Calculations on a Ga atom (bonded to 5 O; 3.90 Å from the defect) at interstitial H (charge -1; as a hydroxyl; nearest metals In at 2.5 Å, In at 2.7 Å, Ga at 2.9 Å, In at 3.0 Å and Ga at 3.0 Å) in low-density a-InGaZnO4 (ρ = 5.53 g/cm³) with LAK on r²SCAN geometries (remark: such values missed their lab check; a learned potential made the glass; it may ionize in a larger cell; metals trap two of the electrons, and in HSE06 such forms are almost never as stable as charge +1) yield a ⁷¹Ga quadrupolar coupling constant C_Q of -11.7 MHz.
Calculations on an O atom (bonded to 1 In and 3 Zn; 3.18 Å from the defect) at an O vacancy (charge +2; the missing O was bonded to 1 In and 3 Zn; nearest metals Zn at 1.9 Å, In at 2.1 Å, Zn at 2.2 Å, Zn at 3.1 Å and Zn at 3.2 Å) in non-crystalline In-Zn oxide of metal composition In:Zn = 1:1 with DFT (r2SCAN) (remark: such values missed their lab check; a learned potential made the glass) yield a nuclear quadrupole coupling constant C_Q of ¹⁷O of -1.20 MHz and a quadrupole asymmetry parameter η of 0.65.
Calculations on an O atom (bonded to 2 H, and to Hf of the surface; donating an H bond to O) of intact adsorbed H2O on hydroxylated (-111) surface of monoclinic HfO2 with 2.3 terminal and 2.3 bridging OH groups per nm² (areal coverage of 0.76 per square nanometer) with PBEsol ΔSCF on r²SCAN+rVV10 geometries (remark: not checked against measurements) yield an O 1s core-level shift with respect to O bound to 2 H atoms in gaseous H2O of -1.55 eV.
With ωB97M-V/SMD//B3LYP-D4, we obtain for the first intermediate in the aqueous oxidation of the Si-Si bond of Si(SiH3)(OH)2-SiH3 (a cluster model of silicon) by H2O2 (3 further explicit waters, etchant at 1 mol/L, multistep oxidation; at this point: adduct) a Si(central)–Si(leaving) Wiberg index of 0.88, an intrinsic atomic orbital (IAO) charge on the Si center of 1.10 e and an IAO partial charge of the leaving silicon atom of 0.28 e.
With DD-PBE0 on HSE06 geometries, we obtain for a complex of a Ga vacancy and Ge incorporated on the Ga sublattice in wurtzite GaN (space group No. 186) (charge -1, spin 1/2, about Cs symmetry, nucleus: Ga with 4 N at 1.92 to 1.98 Å, 1.92 Å from the atom with the most spin, mean of 2 alike) a nuclear quadrupole coupling constant (NQCC) of gallium-69 of 16.5 MHz and a N↑ − N↓ in the atom's Voronoi cell of -0.005 electrons.
With DFT (r2SCAN), we obtain for (311) cleavage of cubic Ir (space group No. 225) (cleaved between atomic layers spaced 1.16 Å apart) a normal traction Tn at rigid opening δ = 0.15 Å of 25.4 GPa, a normal traction Tn at rigid opening δ = 0.3 Å of 37.5 GPa, a normal traction Tn at rigid opening δ = 0.45 Å of 41.4 GPa, a normal traction Tn at rigid opening δ = 0.5 Å of 41.5 GPa, a normal traction Tn at rigid opening δ = 0.6 Å of 41.0 GPa and a normal traction Tn at rigid opening δ = 0.8 Å of 37.9 GPa.
With harmonic transition-state theory on rev-vdW-DF2, we obtain for the reaction Mo(N(CH3)2)4* → Mo(N(CH3)2)3* + N(CH3)2* on Mo(321) (remark: this method missed its lab check on barriers; no saddle, as the path falls straight to the products) a lg(k_fwd/s⁻¹) at 200 °C of 11.8, a lg(k_fwd/s⁻¹) at 300 °C of 12.0, a lg(k_fwd/s⁻¹) at 400 °C of 12.0, a log10 of the reverse rate constant in s⁻¹ at 300 °C, per site at unit coverages of -8.3 and a log10 of the probability of reaction per surface impingement from the gas at 300 °C of 0.0.
With scalar-relativistic r²SCAN, we obtain for an isolated pair of neutral O and P atoms (lowest electronic state found, relative to the separate atoms) (remark: not checked against measurements) an interaction energy at a separation of 0.35 Å of 826.5 eV, an interaction energy at a separation of 0.4 Å of 585.0 eV, an interaction energy at a separation of 0.45 Å of 427.2 eV, an interaction energy at a separation of 0.5 Å of 321.5 eV, an interaction energy at a separation of 0.6 Å of 196.5 eV and an interaction energy at a separation of 0.7 Å of 122.4 eV.
Calculations on an O atom (bonded to 2 Ga and 1 Zn at 1.84 to 2.06 Å) in a-In–Ga–Zn–O with cation ratio In:Ga:Zn = 1:4:1 (defect-free quenched configuration #1) with r²SCAN with semicore states (remark: such values missed their lab check; a learned potential made the glass) yield a nuclear quadrupole coupling constant C_Q of ¹⁷O of 6.05 MHz.
Calculations on non-polar orthorhombic (Pbcn) HfO2 with Sc on 6.25% of the cation sites, compensating vacancies on 1.56% of the O sites and uncompensated vacancies on 1.56% of the O sites (stress-free, one quasi-random Hf30Sc2O62 cell) with DFT (r2SCAN) (remark: not checked against measurements) yield a smallest pseudocubic lattice constant of 4.908 Å, an intermediate edge length of the pseudocubic cell of 5.219 Å and a longest edge of the pseudocubic cell of 5.722 Å.
With scalar-relativistic r²SCAN, we obtain for the Li–O pair (neutral atoms, isolated) (lowest state identified, negative values mean the oxygen end is negative) a μ(R = 0.6 Å) of 2.50 D, a μ(R = 0.7 Å) of 1.32 D, a μ(R = 0.8 Å) of -1.56 D, a μ(R = 0.9 Å) of -2.88 D, a μ(R = 1 Å) of -3.34 D and a μ(R = 1.1 Å) of -3.70 D.
Calculations on B-doped SiGe (F-43m, 3.7×10²⁰ cm⁻³, 1.56% of Si sites substituted) (ordered alloy, neutral dopants in a periodic supercell, undoped r2SCAN lattice parameters, without SOC) with DFT (r2SCAN) (remark: not checked against measurements) yield a dopant scattering strength for holes 0.26 eV from the band edge at scattering vector 0.49 Å⁻¹, as rms matrix element times cell volume of 22 eV Å³.
Calculations on an N atom (bonded to 1 N at 1.34 Å and 3 Ti at 1.95 to 2.03 Å; 2.7 Å from the defect's centre; in the electrode's outer plane) at interstitial O (2.3 Å into the electrode from the electrode's outer plane) in a stack of amorphous HfO2 between TiN(001) electrodes with 5.2 more O per nm² with DFT (r2SCAN) (remark: one small model of the interface; the stack has a lower, rebuilt form; includes a wider rearrangement of the stack) yield a q_Bader(N) in the ground state of -0.94 e.
With hybrid DFT (HSE06), we obtain for missing O atom with S added, near the boundary of amorphous Al2O3 on amorphous In3GaZn2O8 (0.4 Å from interface 1 on the amorphous In3GaZn2O8 side) (remark: one site in one model; shallow levels aren't counted; the passivant doesn't stay bonded at the defect; includes a wider rearrangement of the stack) a preferred charge state for a Fermi level at the valence band top of amorphous In3GaZn2O8 of 4 e and a stable charge q with the Fermi energy at the amorphous In3GaZn2O8 conduction-band edge of 0.00 e.
Calculations on a 5-atom W cluster on bare MgO(100) (lowest heaped or upright form) with r²SCAN+rVV10 yield a smallest W-W separation within the cluster of 2.28 Å, a shortest bond length to surface O of 2.04 Å, a Σq_Bader over the cluster atoms of -0.20 e, a ms of the cluster (Hirshfeld, net) of 0.0 Bohr magnetons and a cluster–support adhesion energy, E_adh (gas-phase cluster fixed in the adsorbed geometry as reference, positive for binding) of 4.52 eV.
Calculations on a complex of H in an interstitial position and B incorporated on the Si sublattice in sinoite (Si2N2O) (lowest-energy configuration for each charge state) with DFT (r2SCAN) (remark: not checked against measurements) yield a minimum principal component of the elastic dipole tensor for q = 0 (positive = expansive) of -7.2 eV, an intermediate eigenvalue of the elastic dipole tensor in charge state 0 (positive for lattice expansion) of -4.0 eV and a largest principal value of the elastic dipole tensor in charge state 0 (positive for lattice expansion) of 5.9 eV.
With DFT (r2SCAN), we obtain for diffusion of the Si self-interstitial along the coincidence interface of tetragonal WSi2(110) with Ti-terminated TiN(111) (4:9 supercell match, relative rotation 0.2°, with the strain (1.2% and 0.4%) applied to TiN) (remark: this method missed its lab check; an idealized interface) a defect formation energy at the boundary minus that of the same defect in bulk WSi2 of -3.10 eV.
With DFT (LDA), we obtain for polar orthorhombic (Pca21) ZrO2 with Sc on 6.25% of the cation sites and compensating vacancies on 1.56% of the O sites ((111) film at -2% biaxial strain, one quasi-random Zr30Sc2O63 cell, uniform polarization reversal through the tetragonal structure) (remark: not checked against measurements; probably an upper bound) an activation barrier for ferroelectric switching of 20.2 meV per formula unit.
With r²SCAN+rVV10//rev-vdW-DF2, we obtain for the reaction Mo((CH3)3CNH)(NH)* → Mo((CH3)3CN)(NH)* + H* on Mo/N-terminated β-Mo2N(001) (remark: this method puts whole depositions too far uphill; the program warned about an electronic state) a reaction energy E_rxn, non-interacting separate adsorbates of -0.43 eV.
Calculations on the initial uptake of bis(cyclopentadienyl)ruthenium after the inhibitor 3-hexyne (100 Pa; a layer with a one-molecule gap in each cell wherever it stays) on bare TiN(100) versus amorphous Si3N4 with 4.3 NH2 and 4.3 NH per nm² (precursor at 10 Pa) with transition-state theory on r²SCAN+rVV10 (no better than guessing on published processes) (remark: this method missed its lab check on sticking probabilities; first steps on ideal surfaces, not a film's selectivity; one patch of a glass that a learned potential made; the limits are for a further step that takes 1 s or no time; the slab has a lower form; this approach missed its lab check on selectivity; uptake on TiN(100) is rough) yield a lower bound of log10 of the TiN(100)-to-Si3N4 uptake-rate ratio at 150 °C of 13.0, a lower bound of log10 of the TiN(100)-to-Si3N4 uptake-rate ratio at 250 °C of 10.7, a lower bound of log10 of the TiN(100)-to-Si3N4 uptake-rate ratio at 350 °C of 9.2, an upper bound on log10(r_TiN(100)/r_Si3N4) at 150 °C of 16.8, an upper bound on log10(r_TiN(100)/r_Si3N4) at 250 °C of 13.8 and an upper bound on log10(r_TiN(100)/r_Si3N4) at 350 °C of 11.7.
With r²SCAN-D4/SMD//B3LYP-D4, we obtain for OH⁻-induced Ge–Ge cleavage of GeH2(GeH3)-GeH3 in water (cluster model for Ge) (3 more waters included explicitly, 1 mol dm⁻³ etchant, proceeds directly with no adduct) (remark: this method missed its lab check; ωB97M-V's barriers for Ge and SiGe are far above those from measured etch rates) a Gibbs energy of activation at 25 °C taken as the largest increase from the reactants or any preceding minimum of 94.8 kJ mol⁻¹ and a lg(k/s⁻¹) per bond from Eyring theory at 25 °C and c(etchant) = 1 mol/L of -3.8.
Calculations on the reaction chain-C6* → CCCC* + C2* on Ru/Si-terminated CsCl-type RuSi(110) (chain-C6: a chain of bare carbon atoms) with RPBE//rev-vdW-DF2 (remark: not checked against measurements; the surface itself rearranges) yield a reaction energy E_rxn, non-interacting separate adsorbates of 0.99 eV.
With DFT (r2SCAN), we obtain for a freestanding [110]-oriented nanowire, 0.42 nm in diameter, of cubic CoSi (space group No. 198) (periodic Co4Si4 cell of 8 atoms, current parallel to the wire, at 300 K) (remark: not checked against measurements; partly reconstructed from the ideal cut; magnetic here, unlike the bulk, perhaps spuriously) a G_ball (ΔEF = -0.2 eV) of 0.646 G₀, a G_ball (ΔEF = -0.1 eV) of 0.0330 G₀, a G_ball (ΔEF = +0.1 eV) of 0.0749 G₀ and a G_ball (ΔEF = +0.2 eV) of 1.02 G₀.
With r²SCAN-D4//ωB97X-D3(BJ), we obtain for the gas-phase dissociation SiMe(OH)2 → Si(OH)2 + CH3 (remark: not checked against measurements) a D_0 of 1.83 eV.
Calculations on gaseous S3 (name: trisulfur) with ωB97X-D3(BJ) yield a harmonic frequency 1 of 3 (lowest to highest) of 269 cm⁻¹, a harmonic frequency 2 of 3 (lowest to highest) of 548 cm⁻¹ and a harmonic frequency 3 of 3 (lowest to highest) of 736 cm⁻¹.
Calculations on an O atom (neighbours Zn at 1.90 Å (which has 4 O), In at 2.06 Å (5 O), In at 2.10 Å (5 O); H at 2.24 Å; 2.24 Å from the defect) at interstitial H (charge 0; as H on metal; nearest metals Zn at 2.2 Å, In at 2.5 Å, In at 2.6 Å, In at 2.9 Å and Zn at 3.0 Å) in non-crystalline In-Zn oxide of metal composition In:Zn = 1:2 with LAK on r²SCAN geometries (remark: a learned potential made the glass; the structure isn't a minimum in HSE06; this form is never the stable one in HSE06) yield a l = 0 component of the spin population in the atom's PAW augmentation sphere of 0.007 electrons and an atomic p spin population (PAW sphere) of 0.080 electrons.
Calculations on bis(ethylcyclopentadienyl)ruthenium adsorbed on a full inhibitor layer of butanal (bound by butanal → C4H8O*; 0.9 per nm²) on amorphous Si3N4 with 4.3 NH2 and 4.3 NH per nm² (1.16 nm² cell) with r²SCAN+rVV10 (remark: not checked against measurements; one patch of a glass that a learned potential made; the slab has a lower form) yield a ΔE_ads for the molecularly adsorbed state (negative = stable) of -1.07 eV.
Calculations on the gas-phase dissociation MoO2(OMe)2 → MoO(OMe)2 + O with r²SCAN-D4//ωB97X-D3(BJ) (remark: not checked against measurements; a ground state's spin is unsure) yield a D_0 of 7.05 eV.
With B2GP-PLYP-D3(BJ)//ωB97X-D3(BJ), we obtain for the gas-phase dissociative ionization e⁻ + Y(vinyl)Cl2 → YCl2⁺ + C2H3 + 2 e⁻ (remark: not checked against measurements) a reaction threshold energy from thermochemistry at 0 K of 10.09 eV.
With HSE06 on r²SCAN geometries, we obtain for an O atom (neighbours Zn at 2.01 Å (which has 3 O), In at 2.07 Å (5 O), In at 2.08 Å (5 O); 3.13 Å from the defect) at an O vacancy holding one H (charge -1; as H on metal; the missing O was bonded to 1 Ga and 3 Zn; nearest metals Ga at 1.7 Å, Zn at 2.0 Å, Zn at 2.7 Å, Zn at 3.1 Å and Zn at 3.2 Å) in a-In–Ga–Zn–O with cation ratio In:Ga:Zn = 1:3:6 (remark: such values missed their lab check; a learned potential made the glass; it may ionize in a larger cell; metals trap two of the electrons, and in HSE06 such forms are almost never as stable as charge +1) a nuclear quadrupole coupling constant C_Q of ¹⁷O of 5.68 MHz and a quadrupole asymmetry parameter η of 0.58.
Calculations on the reaction SiHCl3(g) → SiHCl2* + Cl* (dissociative adsorption) at the two atoms of one dimer (bare Si and bare Si) on Si(001)-(2×1):H with one Ge atom in the nearest like top-layer position not directly bonded to the reaction site, which is itself not part of the H coverage (lateral cell area of 2.36 nm²) with transition-state theory on r²SCAN+rVV10 (remark: this method missed its lab check on barriers) yield a log10 of the gas-surface reaction rate in s⁻¹ per free site at a reactant gas pressure of 1 Torr and 400 °C of 1.9, a log10 of the gas-surface reaction rate in s⁻¹ per free site at a reactant gas pressure of 1 Torr and 600 °C of 1.8, a log10 of the gas-surface reaction rate in s⁻¹ per free site at a reactant gas pressure of 1 Torr and 800 °C of 1.8, a log10 of the gas-surface reaction rate in s⁻¹ per free site at a reactant gas pressure of 1 Torr and 1000 °C of 1.8, a log10 k (s⁻¹) for barrier crossing from the adsorbed state, 400 °C of 10.5 and a log10 k (s⁻¹) for barrier crossing from the adsorbed state, 600 °C of 10.8.
Calculations on a freestanding ZrO2 membrane with (001) faces and 7 cation layers, derived from the tetragonal P42/nmc polymorph (pristine surface, indexed using lattice parameters 3.6, 3.6 and 5.2 Å) with HSE06 on r²SCAN+rVV10 geometries (remark: not checked against measurements; the k-mesh can miss a band edge) yield a bulk-referenced electron affinity (average of the two surfaces) of 3.17 eV.